Computed values

a bilayer of WSSe (S-W-Se from the bottom) on WSSe (Se-W-S from the bottom) midway between AbA BcB and AbA CaC stacking, at -4% biaxial strain, sites lettered from the bottom, anions in capitals
functional: r2SCAN+rVV10
remark: not checked against measurements
total energy relative to the AbA BcB configuration: 12.90 meV per unit cell
vertical distance between the nearest atomic planes of adjacent layers: 3.250 Å